Calculated properties

[r2SCAN] amorphous Ga-Zn oxide (Ga:Zn = 1:2), O atom (of a hydroxyl; neighbours Ga at 1.85 Å (which has 4 O), Zn at 2.00 Å (4 O), Zn at 2.32 Å (5 O); H at 1.002 Å; 1.0 Å from the defect) at interstitial H (charge +1; as a hydroxyl; nearest metals Zn at 2.2 Å, Ga at 2.5 Å, Zn at 2.5 Å, Zn at 2.9 Å and Ga at 3.0 Å) (remark: such values missed their lab check; a learned potential made the glass; the sign means little, as η is near 1): ¹⁷O QCC (C_Q) = 4.77 MHz, asymmetry parameter η of the electric field gradient tensor = 0.95
[HISS] cubic yttrium oxide [#206], vanadium substituting for Y, 6-fold O-coordinated Y site, mean distance 2.28 Å, total magnetic moment 1 μB for q = +3 and 0 μB for q = +2 (remark: such values missed their lab check): Eem^vert (e⁻ capture, initial q = +3) = 4.13 eV
[r2SCAN+rVV10] amorphous LaAlO3 network, one Ar atom, deepest energy well in a single cell, centered 1.93 Å from the closest atom of the undisturbed matrix, with a closest contact of 2.83 Å between Ar and O (remark: not checked against measurements; a learned potential made the glass; bonds of the glass change): solution energy E_sol (gas-phase reference, negative = bound) = 0.84 eV, zero-point energy (ZPE) contribution to the energy of solution = 0.02 eV
[PBEsol ΔSCF on r2SCAN+rVV10 geometries] bare anatase TiO2(101), F atom (bonded to C, and to Ti of the surface) of intact adsorbed octafluorocyclobutane, coverage 0.86 per nm² (remark: not checked against measurements): F 1s binding energy shift relative to F bonded to C in gas-phase C4F8 = -0.80 eV
[r2SCAN] amorphous oxide of In and Ga in the atomic ratio 1:1, O atom (bonded to 2 In and 2 Ga at 1.89 to 2.22 Å), defect-free, melt-quenched sample 7 (remark: such values missed their lab check; a learned potential made the glass): ¹⁷O QCC (C_Q) = -1.76 MHz, asymmetry parameter η of the electric field gradient tensor = 0.72
[ωB97X-D3(BJ)] gas-phase formation of TaHI4 and SiI(CH3)3 from TaI5 and SiH(CH3)3 via ligand exchange: newly formed Ta–H bond distance in product 1 = 1.72 Å, Mayer's bond order for the new tantalum-hydrogen bond in the first-listed product = 0.93, net atomic charge of Ta in the first product by Hirshfeld partitioning = 0.34 e, d(Si–I) of the new bond in the second product = 2.45 Å, Si–I Mayer bond order in the second product (new bond) = 1.06, Hirshfeld (stockholder) charge on the second product's Si atom = 0.35 e
[DD-PBE0 on HSE06 geometries] zinc-blende gallium arsenide [#216], Zn_Ga-Si_As pair, charge -1, spin 1/2, about C3v symmetry, nucleus: As with 4 Ga at 2.45 to 2.46 Å, 8.05 Å from the atom with the most spin, mean of 3 alike: quadrupole coupling constant e²qQ/h of ⁷⁵As = -3.36 MHz, net spin within the atom's Voronoi cell = 0.013 electrons
[HSE06+D3(BJ)] interstitial O defect in the near-interface region of an amorphous HfO2/monolayer WSe2 stack, 0.1 Å into the monolayer WSe2 from interface 1, bonded to 1 Hf + 1 Se at charge 0, bonded to 3 Hf at charge -2 (remark: one site in one model; a metastable level; includes a wider rearrangement of the stack; not converged with the cell's size; this method missed its lab check; includes rebonding): unrelaxed 0 → -1 transition level above the valence band of monolayer WSe2 = 1.55 eV, relaxation energy after the vertical transition from charge 0 to -1 = 0.82 eV, mass-weighted distortion ΔQ (0/-1) = 4.1 amu^½ Å
[rev-vdW-DF2] MoCl5 adsorbed on Si-terminated Mo3Si(110) precovered with 5.9 CH3 per nm², 1.35 nm² cell (remark: this method missed its lab check on clean surfaces; the layer rearranges into a higher form than its reference, and a lower one may exist; it may split as it lands): ΔE_ads relative to the clean surface (positive = weaker adsorption) = 1.34 eV
[r2SCAN] ordered Hf0.5Zr0.5O2 [#2], C_i, ordered phase of the alloy: QTAIM charge of the C atom with the defect in the -2 charge state = -0.90 e
[HSE06] ordered Mg0.75Cd0.25Te [#215], In_Mg, ordered phase of the alloy (remark: spin-orbit coupling matters here, and is left out; a charge may not be stable; the host's gap may be too narrow; this method missed its lab check): (+1/0) thermodynamic transition level above the valence band edge = 2.26 eV, (+1/0) thermodynamic transition level below the conduction band edge = 0.50 eV, (0/-1) thermodynamic transition level above the valence band edge = 2.28 eV, (0/-1) thermodynamic transition level below the conduction band edge = 0.47 eV
[ωB97M-V/SMD//B3LYP-D4] acid-promoted hydrolysis of the Ta–N linkage in TaO(OH)2-NHTaO(OH)2, a molecular model of surface-oxidised tantalum nitride, by H3O⁺ in the aqueous phase, microsolvated by 3 additional H2O, c(etchant) = 1 mol/L, bond hydrolysis (remark: this method missed its lab check; the metal has fewer neighbors than in many solids, so may react far more easily than its film; the metal may hold too few waters; ωB97M-V's barriers on metals are below measured ones; forms with a further bridge, which can be much lower, were left out): gas-phase electronic energy term in the Gibbs free energy barrier ΔG‡ at 25 °C = 66.6 kJ mol⁻¹, implicit-solvent correction to the activation free energy at 25 °C = -21.8 kJ mol⁻¹, zero-point vibrational energy (ZPVE) contribution to the Gibbs energy of activation at 25 °C = 2.0 kJ mol⁻¹, ΔH‡_thermal (25 °C, excl. ZPE) = -2.2 kJ mol⁻¹, entropy term (-TΔS) of the free energy barrier at 25 °C = 4.2 kJ mol⁻¹
[PBEsol] (101) surface of α-cristobalite SiO2 with 4.9 Q³ silanols/nm², band of the O-H stretch of weakly hydrogen-bonded OH bonded to Si (one mode per cell) at the reacting site after the step O-H* + SiMe3(NC4H8) → O-SiMe2(NC4H8)* + CH4, 1.6 nm² per periodic cell (remark: not checked against measurements; the product may have lower forms; rough, from few k-points): sum of the two in-plane components of the infrared intensity per cell = 450 km/mol
[rev-vdW-DF2] supported Ni_5 cluster on 1L PtSe2 (1T polytype), unreacted with the surface (remark: the same calculation in r2SCAN+rVV10 missed its lab check; rests on an intact structure that is metastable against reacting with the surface; the heaped form may be barely stable, or a saddle; the flat form isn't level): energy difference between heaped or upright and flat-lying structures (former minus latter) = 0.11 eV
[r2SCAN molecular dynamics] monoclinic-phase HfO2(-111) without adsorbates, one impact of a neutral 50 eV Ar atom, incidence angle 30° to the normal, impact parameters 1.97 Å (O, 1.0 Å below the top) and 0.48 Å (Hf, 1.5 Å below the top), 0 K (remark: not checked against measurements; one trajectory, not a mean): number of substrate bonds left broken = 0.00
[one-shot HSE06 on r2SCAN+rVV10 orbitals and geometries] vacuum-separated HfO2 (001) slab containing 6 cation layers and constructed from the monoclinic structure (space group P21/c), (2×1) surface supercell, unpassivated, 1 Nb_Hf + 1 N_O per 53 Å², dopants in the top cation layer (remark: not checked against measurements; the k-mesh can miss a band edge): ionization energy of the surface near the dopants = 7.95 eV, IE (face away from the dopants) = 7.95 eV, EA (surface nearest the dopants) = 3.13 eV, electron affinity χ on the far side of the film = 3.13 eV, computed energy band gap (counting any surface states) = 4.82 eV
[r2SCAN+rVV10] zinc blende GaN with Be on 8.33% of the cation sites and Ti on 8.33% of the cation sites, stress-free, one quasi-random Ga40Be4Ti4N48 cell: effective CN of Ga = 4.0, mean bond length around Ga = 1.942 Å, effective CN of Ti = 4.0, mean bond length around Ti = 1.919 Å, effective CN of Be = 3.9, mean bond length around Be = 1.812 Å
[PBEsol] layered hexagonal (held flat) AlN with Ga on 8.33% of the cation sites and Gd on 8.33% of the cation sites, stress-free, one quasi-random Al40Ga4Gd4N48 cell (remark: not checked against measurements): lattice parameter a = 3.370 Å, lattice parameter c = 4.287 Å
[PBEsol] Ge (germanium) [#227], periodically ordered alloy containing 1 Zn_Ge per 16 Ge lattice sites, F-43m Ge15Zn simulation cell, zero net charge: mean lattice parameter ⟨a⟩ (host-cell basis) = 5.670 Å
[optB88-vdW on rev-vdW-DF2 geometries] clean gold (111) surface, ordered monolayer of the sulfonic acid C10H5F17O3S (R-SO3H → RSO3* + ½ H2, R = 1H,1H,2H,2H-perfluorodecyl) (remark: not checked against measurements; without the herringbone reconstruction; a small difference, which magnifies errors): ΔE per added molecule (2.29 → 2.75 molecules/nm², ΔE < 0 favorable) = -2.4 eV, ΔE per added molecule (2.75 → 3.43 molecules/nm², ΔE < 0 favorable) = -1.9 eV
[CCSD(T)//ωB97X-D3(BJ)] the gas-phase dissociative ionization e⁻ + Bi(NMe2) → Bi + NMe2⁺ (rearranged) + 2 e⁻ (remark: not checked against measurements; a ground state's spin is unsure): thermodynamic threshold (T = 0 K) = 7.20 eV
[B3LYP-D4/C-PCM with 12 explicit outer waters] aqueous [Ca(C10H12N2O8)(H2O)2]²⁻ ion, dodecahedral, singlet, ligand bound by 2 amine N and 4 carboxyl O; ligand, in any protonation state: ethylenediaminetetraacetate: mean Ca–O_carboxyl distance = 2.399 Å, mean calcium–amine nitrogen bond length = 2.654 Å, average Ca–OH₂ bond length = 2.513 Å, number of solute–outer water hydrogen bonds with the solute as donor = 4, count of accepted hydrogen bonds from outer-sphere water = 11
[HSE06 on r2SCAN geometries] amorphous In-Ga-Zn oxide (In:Ga:Zn = 2:1:2), O atom (bonded to 2 In and 1 Zn; 2.97 Å from the defect) at an O vacancy holding one H (charge +1; as H on metal; the missing O was bonded to 2 In and 1 Zn; nearest metals In at 2.0 Å, Zn at 2.1 Å, In at 2.1 Å, Zn at 2.9 Å and Ga at 3.6 Å) (remark: such values missed their lab check; a learned potential made the glass): ¹⁷O QCC (C_Q) = 5.38 MHz
[rev-vdW-DF2] decomposition of adsorbed CHCCCHCCO to adsorbed CHCCCHC and adsorbed CO on the Ir(100) surface (remark: this method missed its lab check): ETS − EIS, with the adsorbed reactant as initial state = 0.59 eV